Computed values

formula; space group; theory; lowest Γ-point phonon frequency excluding acoustic modes (imaginary reported as negative) [1/cm]
RbFe2Bi2; I4/mmm, No. 139; GGA-PBEsol; 58.33